FeCo7 [P-6m2] was studied in MEAM (force field), where its minimum optical phonon frequency ω_min at the Γ point (imaginary modes negative) equals 125.6 cm⁻¹.

BiInSb2Te6 [C2] (C2-type order, 54% pairs of dissimilar atoms) was studied in HSE06 (remark: doubtful: it includes the strain energy of another functional's geometry), where its ΔEf equals -0.07 eV atom⁻¹.

K4InBrCl4 [Cm] (+2.4% biaxial strain in the (001) plane) was studied in PBEsol, where its calculated energy gap equals 3.09 eV.

Pb4GeS2Se3 [R-3m] ((11-20)-plane biaxial strain: -0.5%) was studied in SevenNet-l3i5 (machine-learned potential), where its mean atomic volume equals 27.3 Å^3/atom.